First-principles data

When niobium subcarbide (Nb2C) [P-3m1] is calculated with a learned potential, quasi-harmonic to first order, on a structure that the potential relaxed and DFT didn't, the axial thermal expansivity (1/c)(dc/dT) at 300 K from an ML potential is 3.9 ppm/°C. As measured, Nb2C (phase not stated) has a linear thermal expansion coefficient of 8.7 10⁻⁶/K (along c).
When Zr4HfC4 [I4/m] is calculated with a learned potential, quasi-harmonic to first order, on a structure that the potential relaxed and DFT didn't, the axial thermal expansivity (1/c)(dc/dT) at 300 K from an ML potential is 5.2 ppm/°C.
When V2Ru2Ge [R-3m] is calculated with a learned potential, quasi-harmonic to first order, on a structure that the potential relaxed and DFT didn't, the axial thermal expansivity (1/c)(dc/dT) at 300 K from an ML potential is 7.6 ppm/°C.
We ran a learned potential, quasi-harmonic to first order, on a structure that the potential relaxed and DFT didn't on yttrium monoaluminate (YAlO3) [Pnma] and found that its axial thermal expansivity (1/c)(dc/dT) at 300 K from an ML potential is 8.9 ppm/°C. In experiments on it, the linear thermal expansion coefficient is 8.2 10⁻⁶/K.
When Y2GeS [I4_1/amd] is calculated with a learned potential, quasi-harmonic to first order, on a structure that the potential relaxed and DFT didn't, the axial thermal expansivity (1/c)(dc/dT) at 300 K from an ML potential is 10.4 ppm/°C.
We ran a learned potential, quasi-harmonic to first order, on a structure that the potential relaxed and DFT didn't on Be2Co3B [Cmmm] and found that its axial thermal expansivity (1/c)(dc/dT) at 300 K from an ML potential is 9.0 ppm/°C.
When Zr2MgO5 [Cmcm] is calculated with a learned potential, quasi-harmonic to first order, on a structure that the potential relaxed and DFT didn't, the axial thermal expansivity (1/c)(dc/dT) at 300 K from an ML potential is 8.3 ppm/°C.
We ran a learned potential, quasi-harmonic to first order, on a structure that the potential relaxed and DFT didn't on YAg4Al2 [I4/mmm] and found that its axial thermal expansivity (1/c)(dc/dT) at 300 K from an ML potential is 14.7 ppm/°C.